DFT results

With PBEsol ΔSCF on r2SCAN+rVV10 geometries, we obtain for a C atom (in C12H30N4W; bonded to N and 3 C; C-N 1.51 Å, C-C 1.53 to 1.54 Å) of reacted W(NtBu)2(NMe2)2 (turned into C12H31N4OW (with OH from the slab, on Hf and O)) on hydroxylated monoclinic HfO2(-111) surface (2.3 terminal OH/nm², 2.3 bridging OH/nm²) (coverage 0.57 × 10¹⁴ cm⁻²) (remark: not checked against measurements; other products may be lower) a core-level C 1s binding-energy shift (relative to C bonded to N and 3 C in gaseous W(NtBu)2(NMe2)2) of -0.46 eV.
Calculations on CF2C(O)O* → CFC(O)O* + F* on Ir(100) with RPBE//rev-vdW-DF2 (remark: not checked against measurements) yield a ΔE_rxn (species adsorbed separately) of -0.67 eV.
Calculations on the band of the O-H stretch of weakly hydrogen-bonded OH bonded to Si (one mode per cell) at the reacting site before the step O-Hf(C5H5)(NMe2)(OH)* + H2O → O-Hf(C5H5)(OH)2* + HNMe2 (earlier: HfCp(NMe2)3 binds at O-H and loses NMe2 as HNMe2, then H2O replaces the grafted group's NMe2 with OH, releasing HNMe2) on (101) surface of α-cristobalite SiO2 with 4.9 Q³ silanols/nm² (A_cell = 1.6 nm²) with r2SCAN+rVV10 yield a mean length of the bonds involved in the stretch of 0.969 Å, an axial component of the bond's Cartesian interatomic force constant of 46.6 eV/Å² and a H···N H-bond distance of 2.48 Å.
With HSE06 on r2SCAN geometries, we obtain for a Zn atom (bonded to 4 O; 3.38 Å from the defect) at interstitial H (charge +1; as a hydroxyl; nearest metals Zn at 2.4 Å, Zn at 2.6 Å, Ga at 2.6 Å, In at 2.8 Å and Ga at 2.8 Å) in amorphous multicomponent oxide with In, Ga and Zn cations in a mole ratio of 1:1:2 (remark: such values missed their lab check; a learned potential made the glass) a ⁶⁷Zn NQCC (C_Q) of -7.4 MHz.
Calculations on a Ga atom (bonded to 5 O at 1.83 to 2.28 Å) in amorphous multicomponent oxide with In, Ga and Zn cations in a mole ratio of 1:2:1 (quenched structure 7, no defects) with HSE06 on r2SCAN geometries (remark: such values missed their lab check; a learned potential made the glass) yield a ⁷¹Ga quadrupole coupling C_Q (eQV_zz/h) of 16.8 MHz.
With HSE06, we obtain for Si on Ge's site in Ge4SeS3 (P-1) (an ordered alloy, on the 2i site with 3 S neighbours at a mean 2.44 Å) a Si–S nearest-neighbour bond length for charge +2 of 2.04 Å, a magnitude of the Si displacement from its lattice site for defect charge +2 of 1.10 Å, a Si–S nearest-neighbour bond length for charge +1 of 2.18 Å, a magnitude of the Si displacement from its lattice site for defect charge +1 of 0.31 Å, a Si–S nearest-neighbour bond length for charge 0 of 2.30 Å and a magnitude of the Si displacement from its lattice site for defect charge 0 of 0.09 Å.
With r2SCAN, we obtain for Mg on Cu's site next to Mg on Cu's site in Cu2O (Pn-3m) (charge +2, atom: Mg with 4 O at 2.00 to 2.03 Å, part of the defect) a net Bader charge on Mg in the ground state of 1.67 e.
With r2SCAN, we obtain for a Zn atom (bonded to 5 O; 3.22 Å from the defect) at interstitial H (charge -1; as H on metal; nearest metals Ga at 1.5 Å, Ga at 2.6 Å, Ga at 2.6 Å, In at 2.9 Å and Zn at 3.2 Å) in amorphous In-Ga-Zn oxide (In:Ga:Zn = 1:4:1) (remark: not checked against measurements; a learned potential made the glass; usually not the lowest form at this charge; includes a lasting rearrangement of the glass; without the cell's charged background, about 0.2 eV higher per unit of positive charge; with the core hole its sign may differ) an initial-state ΔBE(Zn 1s) vs. the Zn mean in the defect-free film of -0.35 eV and a defect-induced initial-state shift in the Zn 1s binding energy of the same atom of -0.31 eV.
With HSE06, we obtain for interstitial gold (Au_i) diffusion in α-quartz GeO2 (path: the lowest for long-range travel along one line, charge +1) (remark: a rival form or path lies close; not checked against measurements) a lowest principal value of the elastic dipole difference, saddle point minus orientation-averaged ground state (positive = expansive) of -3.2 eV, a middle eigenvalue of ΔP = P_saddle − ⟨P_ground state⟩, with ⟨ ⟩ the average over orientations (positive for lattice expansion) of 1.1 eV and a maximum eigenvalue of the elastic dipole difference P_saddle − ⟨Pgs⟩, with ⟨ ⟩ the average over orientations (positive = expansive) of 4.4 eV.
With r2SCAN+rVV10, we obtain for a shorted capacitor of wurtzite Al0.67Sc0.33N (0001) between Ru(0001) electrodes (10 cation planes thick, ordered alloy with zigzag chains of the rarer cation, hcp Ru strained to fit the film, abrupt single-domain model, at the interface that the polarization points away from) (remark: not checked against measurements) a number of contacts per unit area between film N and electrode Ru atoms of 16.9 per nm², a minimum distance between N in the film and Ru in the electrode of 2.06 Å, an avg. contact length, film N to electrode Ru of 2.30 Å, a number of contacts per unit area between film Al and electrode Ru atoms of 13.3 per nm², a minimum distance between Al in the film and Ru in the electrode of 2.69 Å and an avg. contact length, film Al to electrode Ru of 2.91 Å.
Calculations on a Zn atom (bonded to 4 O at 1.91 to 2.09 Å) in amorphous Ga-Zn oxide (Ga:Zn = 1:5) (defect-free, quenched sample 4) with r2SCAN (remark: such values missed their lab check; a learned potential made the glass) yield a ⁶⁷Zn NQCC (C_Q) of 27.0 MHz and an asymmetry parameter η of the electric field gradient tensor of 0.19.
Calculations on a silver-on-zinc substitution (Ag_Zn) in zinc-blende ZnS with HSE06 (remark: a charge may not be stable; less sure for a partly filled d or f shell; a lower state may be missing; the host's gap may be too narrow) yield a transition level ε(0/+1) measured from the VBM of 0.09 eV, a transition level ε(0/+1) measured down from the CBM of 3.29 eV, a transition level ε(-1/0) measured from the VBM of 0.67 eV and a transition level ε(-1/0) measured down from the CBM of 2.71 eV. In experiments on ZnS (phase not stated), the defect level above the valence band is 720 meV, or 0.72 eV (for Ag, acceptor).
With r2SCAN+rVV10, we obtain for a 6-atom iridium nucleus on the clean monoclinic ZrO2(-111) surface (most favorable adsorption geometry found, cluster unreacted with the surface) (remark: this method missed its lab check; the program warned about an electronic state) an energy per atom above the bulk-metal reference of 2.44 eV and a binding energy per atom relative to free atoms (positive = bound) of 5.13 eV.
With r2SCAN, we obtain for Ni interstitial at the vacancy-type Frank partial in Si (Fd-3m) (Burgers vector 1/3⟨111⟩, line along ⟨110⟩, fault plane (111), core structure: 5/7 ring, with every atom fourfold, one defect per 15.4 Å of line) (remark: this method missed its lab check) an Eb to the dislocation (Eb > 0 attractive), EF − E_VBM = 0.15 eV of 0.69 eV and an Eb to the dislocation (Eb > 0 attractive), EF − E_VBM = 0.54 eV of 0.69 eV.
Calculations on an O atom (bonded to 3 In and 1 Zn; 2.80 Å from the defect) at an O vacancy holding one H (charge -1; as H on metal; the missing O was bonded to 3 In and 1 Zn; nearest metals In at 2.0 Å, In at 2.0 Å, Zn at 2.3 Å, In at 2.5 Å and In at 3.7 Å) in amorphous multicomponent oxide with In, Ga and Zn cations in a mole ratio of 5:1:3 with HSE06 on r2SCAN geometries (remark: such values missed their lab check; a learned potential made the glass; it may ionize in a larger cell; metals trap two of the electrons, and in HSE06 such forms are almost never as stable as charge +1) yield a ¹⁷O quadrupole coupling constant (C_Q) of 3.12 MHz.
Calculations on MgZnO2 (Pmc21) with Sn on 3.12% of the Zn sites (6.6×10²⁰ cm⁻³) (ordered alloy, periodic array of neutral dopants, at the undoped r2SCAN lattice, no spin-orbit coupling) with r2SCAN (remark: not checked against measurements) yield a zone-folding-corrected conduction-band group velocity relative to the undoped band's, at the Fermi level that one electron per dopant would give of 0.93, a spectral weight of the unfolded conduction band at the hypothetical EF for n = N_dopant of 81 %, a Sn character of the conduction band at the Fermi level corresponding to one electron per dopant of 3.3 % and a percentage contribution of the replaced atom to the undoped conduction band, at the level it would fill to if each dopant gave one electron of 1.0 %.
Calculations on cubic zinc-blende AlN with 12.5% of the cations substituted by Ga and 12.5% by Gd (zero stress, one Al36Ga6Gd6N48 special quasirandom structure (SQS)) with r2SCAN+rVV10 yield a N effective coordination number of 3.7 and an average bond length of N of 1.923 Å.
With ωB97M-V//ωB97X-D3(BJ), we obtain for the protolysis reaction CH3OH + Si(CH3)2(N(CH3)2)(OCH3) → CH4 + Si(CH3)(N(CH3)2)(OCH3)2 in the gas phase an Eckart transmission coefficient for the highest-energy transition state at 100 °C of 1.8, an Eckart transmission coefficient for the highest-energy transition state at 200 °C of 1.4, an Eckart transmission coefficient for the highest-energy transition state at 300 °C of 1.3 and an Eckart transmission coefficient for the highest-energy transition state at 400 °C of 1.2.
Calculations on a manganese interstitial (Mn_i) in α-Sb2Te3 with DD-RSH-CAM (remark: this charge state isn't settled) yield a Mn–Te nearest-neighbour bond length for charge +2 of 2.91 Å.
With PBEsol on rescaled r2SCAN geometries, we obtain for a freestanding (112) thin film (t = 1.13 nm) of NbAs (I41md) (10 atomic layers thick, inequivalent surfaces, Nb-terminated top covered by an ordered chlorine overlayer at 3.2 atoms nm⁻²) (remark: functionals differ widely on its moments) a maximum atomic magnetic moment of 0.22 μ_B, a minimum local magnetic moment (negative if antiparallel to the largest) of -0.01 μ_B and a net magnetic moment per 21-atom cell (sum of atomic moments) of 0.33 μ_B.
With HSE06 at r2SCAN's lattice, we obtain for Al on Ga's site next to Be on Ga's site in wurtzite GaN (P63mc) (charge 0, Cs symmetry, local vibrational mode: the 2nd highest of 8) (remark: may lie within the host's longitudinal optical band) a harmonic vibrational frequency of 782 cm^-1.
With r2SCAN, we obtain for interstitial helium (He_i) diffusion in Ni2Si (Pnma) (highest saddle point along the three-dimensional migration path, He adjacent to 3 Ni and 1 Si) (remark: rough, from a coarse k-mesh) a V_rel of 10.4 Å³.
With r2SCAN on r2SCAN+rVV10 geometries, we obtain for an O atom (bonded to C and Al; accepting an H bond from N) of intact adsorbed AlMe2(OiPr) on β-Si3N4(0001) slab with 6.0 F and 6.0 NH per nm² on its surface (coverage 0.67 × 10¹⁴ cm⁻²) (remark: at best metastable, as a reacted form is lower) an O Bader charge (ground state) of -1.40 e, an O Bader charge (core-hole state, incl. hole charge) of -0.79 e and a Bader electron gain ΔN of the adsorbate in response to core ionization (overestimates the transferred charge) of 0.07.
With r2SCAN, we obtain for a free-standing 1.18 nm thick (111) film of Mo (Im-3m) (13 atomic layers, with 5.8 F atoms/nm² adsorbed in an ordered layer on the top face) (remark: this method missed its lab check on elements' work functions) a (Φ_top + Φ_bottom)/2 of 4.30 eV.